Simulation summary

| Formula | Space group | Case | Functional | Remark | Result | measured |
|---|---|---|---|---|---|---|
| ReO2F3 | P21/c | electrons | r2SCAN + spin-orbit coupling | The electrons are so heavy that they may hop rather than move in bands, which the calculation assumes | (PF/τ)_max (300 K) 3.6 ×10¹⁰ W/(m K² s); (PF/τ)_max (600 K) 3.3 ×10¹⁰ W/(m K² s); (PF/τ)_max (900 K) 3.0 ×10¹⁰ W/(m K² s) | - |
| IrSe2F | C2/m | - | DFT (r2SCAN) | - | principal EFG component Vzz at the Ir site -23.9 ×10²¹ V/m²; quadrupole asymmetry parameter for iridium 0.62; magnitude of the Ir quadrupole coupling constant 471 MHz; highest Ir NQR frequency 250 MHz | - |
| BaCuSF | P4/nmm, tetragonal | single point on the r2SCAN geometry | G0W0 from PBE | - | calculated electronic band gap 3.05 eV | band gap = 3.2 eV (298 K, bulk sample, undoped) |
| Sc3Co2Ag | P4/mmm, tetragonal | - | r2SCAN + spin-orbit coupling | - | magnetocrystalline anisotropy coefficient -0.030 MJ/m³; magnetic anisotropy ΔE -0.0097 meV per magnetic atom | - |
| Fe2PdPt | Cmmm, orthorhombic | - | r2SCAN + spin-orbit coupling | - | μ_orb of Fe (spins ∥ b) 0.067 μB; μ_orb of Pd (spins ∥ b) 0.021 μB; μ_orb of Pt (spins ∥ b) 0.089 μB; mL(Fe) with spins along the a direction 0.068 μB; mL(Pd) with spins along the a direction 0.034 μB; mL(Pt) with spins along the a direction 0.082 μB | - |
| SiP2O7 | P63/m, hexagonal | - | DFT (r2SCAN) | - | h⁺ polaron eff. mass 9.9 m_e | - |
| SrZnOSe | P63mc, hexagonal | holes in the valence band | HSE06 + spin-orbit coupling | - | (PF/τ)_max (300 K) 4.9 ×10¹⁰ W/(m K² s); (PF/τ)_max (600 K) 17 ×10¹⁰ W/(m K² s); (PF/τ)_max (900 K) 31 ×10¹⁰ W/(m K² s) | - |
| Y2Co3NiAs4 | P-4m2, tetragonal | - | r2SCAN + spin-orbit coupling | - | magnetocrystalline anisotropy coefficient -0.016 MJ/m³; magnetic anisotropy ΔE -0.016 meV per magnetic atom | - |
| ordered Ba1.5Sr0.5Zn | P4mm, tetragonal | - | r2SCAN+rVV10 | - | mean Bader effective charge QB of Ba 0.75 e; mean Bader effective charge QB of Sr 0.86 e; mean Bader effective charge QB of Zn -1.55 e | - |
| alpha-AlPO4 | - | holes in the valence band | r2SCAN + spin-orbit coupling | The holes are so heavy that they may hop rather than move in bands, which the calculation assumes | (PF/τ)_max (300 K) 14 ×10¹⁰ W/(m K² s); (PF/τ)_max (600 K) 16 ×10¹⁰ W/(m K² s); (PF/τ)_max (900 K) 16 ×10¹⁰ W/(m K² s) | - |
| Fe2Ni | Cmcm, orthorhombic | - | r2SCAN + spin-orbit coupling | - | magnetocrystalline anisotropy coefficient 0.97 MJ/m³; magnetic anisotropy ΔE 0.070 meV per magnetic atom; anisotropy field 1.1 T; dimensionless magnetic hardness (κ) 0.50; theoretical (BH)_max 956 kJ/m³ | - |
| YIr2Al3 | P6/mmm | - | DFT (r2SCAN) | - | principal EFG component Vzz at the Ir site 12.0 ×10²¹ V/m²; quadrupole asymmetry parameter for iridium 0.00; magnitude of the Ir quadrupole coupling constant 236 MHz; highest Ir NQR frequency 118 MHz | - |